Task: estimate the PET-MAD-S 1.6 (machine-learned potential) result for a (100) slab of FeB-type HfSi (6.9 Å slab).
Answer: surface energy 2.76 J/m2

Task: estimate the DFT (LDA) result for the (11-20) surface of InAlNSb [R3m] (3.8 Å film).
Answer: surface energy 0.38 J/m2

Task: estimate the DFT (PBE) result for a (11-20) slab of C2NbSi [R3m] (8.0 Å slab).
Answer: surface energy 1.70 J/m2

Task: estimate the PET-OMat-S (machine-learned potential) result for a (001) slab of rutile O2V [P4_2/mnm] (4.3 Å slab).
Answer: surface energy 1.67 J/m2

Task: estimate the PET-OMat-S (machine-learned potential) result for a (11-20) slab of Al2AsSb [R3m] (6.3 Å slab).
Answer: surface energy 0.59 J/m2

Q: What does DFT (PBE) give for the (010) surface of Ta2Nb3N5 [Amm2] (14.8 Å film)?
A: The surface energy is 3.06 J/m2.

Q: What does DFT (LDA) give for the (001) surface of IrSi [P213] (7.1 Å film) (remark: doubtful: it includes the strain energy of another functional's geometry)?
A: The surface energy is 1.92 J/m2.

Experimentally, CTa (phase not stated) has a mean surface energy of 1.29 J/m² (1373 K).
Task: estimate the SevenNet-l3i5 (machine-learned potential) result for a (110) slab of zinc blende CTa (3.4 Å slab).
Answer: surface energy 2.03 J/m2

Q: What does DFT (LDA) give for a (110) slab of Heusler Co2MnSb (4.2 Å slab) (remark: doubtful: it includes the strain energy of another functional's geometry)?
A: The surface energy is 1.81 J/m2.

Task: estimate the DFT (PBEsol) result for a (11-20) slab of NiRuSi4 [R-3m] (7.7 Å slab).
Answer: surface energy 1.51 J/m2

Task: estimate the PW91 result for a (110) slab of chalcopyrite P2SiZn [I-42d] (5.7 Å slab) (remark: doubtful: it includes the strain energy of another functional's geometry).
Answer: surface energy 0.86 J/m2

Task: estimate the DFT (PBEsol) result for a (001) slab of GeN2OSi [P2_1] (14.4 Å slab).
Answer: surface energy 1.59 J/m2